amorphous SiO2 surface with an OH density of 4.1 nm⁻², reaction [CH3O3S]* + Hf(NMe2)4 → NMe2* + [CH3O3S]Hf(NMe2)3 (Hf(NMe2)4 = tetrakis(dimethylamido)hafnium) at a full inhibitor layer of methanesulfonic acid (bound by MeSO3H + OH* → CH3SO3* + H2O; 3.4 per nm²), less one molecule per cell,, A = 1.45 nm² per cell / ωB97M-V//r²SCAN+rVV10 (remark: not checked against measurements; a higher saddle may lie on the way; an unconfirmed saddle; one patch of a glass that a learned potential made; the slab has a lower form) / TS energy relative to separated reactants -0.70 eV / E_TS − E_IS, with the adsorbed state as initial state (IS) 0.22 eV
amorphous Al2O3 with 7.2 OH per nm², reaction Ta(NMe2)5 → Ta(NMe2)4* + NMe2* (Ta(NMe2)5 = pentakis(dimethylamido)tantalum), 1.11 nm² cell / optB88-vdW//r²SCAN+rVV10 (remark: r2SCAN+rVV10 missed its lab check on barriers; a higher saddle may lie on the way; a lower path may exist; crowded by its periodic images; one patch of a glass that a learned potential made; other bonds change too; the slab has a lower form) / TS energy relative to separated reactants 1.07 eV